| Formula | Symmetry | System | Functional | Remark | Result |
|---|---|---|---|---|---|
| CrB-type YGe | - | biaxially strained by -1.6% in the (001) plane | GGA-PBEsol | without LO-TO splitting | top optical phonon 224 cm-1 |
| RhPbCl$_6$ | No. 166 | - | GGA-PBEsol | without LO-TO splitting | top optical phonon 326 cm-1 |
| FrOsF6 | R-3m | - | RS-DDH | - | largest spin moment on one atom 2.414 μB |
| TlMgLiF$_4$ | No. 107 | - | r²SCAN | - | volume 15 Å³/atom |
| Mg2Cd2SSe3 | P3m1 | - | HSE | - | lattice constant a 4.244 Å; lattice constant c 13.73 Å; density 4.206 g/cm³; mean distance to the nearest neighbour 2.560 Å |
| CdLuAsS | R3m | - | DFT-LDA | - | calculated smallest direct gap 1.062 eV |
| CdGa | P-6m2 | on the lattice of MgGa | GGA-PBEsol | - | density of states within about 0.2 eV of the Fermi level 0.393 states/eV per atom; Drude plasma energy (mean over directions) 10.53 eV; Drude plasma energy (in the basal plane) 10.32 eV; Drude plasma energy (along c) 10.92 eV; resistivity times mean free path, ρλ (mean over directions) 6.513 10⁻¹⁶ Ω m²; resistivity times mean free path, ρλ (in the basal plane) 6.790 10⁻¹⁶ Ω m² |
| ordered CsLaS$_{0.5}$Se$_{1.5}$ | No. 156 | biaxially strained by +1.5% in the (0001) plane | WC | - | volume 35 Å³/atom |